* AlGaAu2O4 (#164): r²SCAN incompressibility 187 GPa
* Hf5B12 (#166): r²SCAN mass density 9.67 g/cm³, cohesive energy of the solid 7.03 eV per atom, total DOS at the Fermi energy 0.256 per eV per atom
* Cu6PtO8 (C2/m): r²SCAN modulus of elasticity in shear 25 GPa, modulus of elasticity 69 GPa
* Nb3Ca2Ge4 (#62): r²SCAN mass density 6.22 g/cm³, energy relative to competing phases 73 meV atom⁻¹, cohesive energy of the solid 4.89 eV per atom, total DOS at the Fermi energy 0.65 per eV per atom
* Rh15B16IO48 (#2): B3LYP ΔEf -1.8 eV per atom
* NbTi4N5 (#194): r²SCAN cell volume per atom 10 Å^3/atom
* Ta2Zr4BeBr12(-111) surface (#2): r2SCAN+rVV10 specific surface energy 0.3 J/m^2
* Ga2FeGe (#102): r2SCAN+rVV10 net magnetic moment μ 0.0 μ_B/atom
* MnSbF9 (#147): r2SCAN+rVV10 incompressibility 23 GPa
* In14Mg9GeS32(112) surface (#35): r²SCAN specific surface energy 0.6 J/m^2
* Be2GeSiAs4 (I-4): r2SCAN+rVV10 cell volume per atom 19 Å^3/atom
* Sr3Zr2O7 (I4/mmm): r²SCAN ΔEf -3.5 eV per atom